DFT results

formula	case	method	remark	ΔE vs. wurtzite film [meV per formula unit]
layered hexagonal phase of AlN containing magnesium at 16.7% and zirconium at 16.7% of the cation sites, constrained to stay flat	film constrained in plane to the (0001) net of the wurtzite phase, equibiaxial strain +3%, alloy modeled by one Al₃₂Mg₈Zr₈N₄₈ SQS	DFT-PBEsol	not checked against measurements	61.5